Task: estimate the HSE06@PBE result for W₃S₅Se (space group Cm).
Answer: calculated smallest direct gap 1.729 eV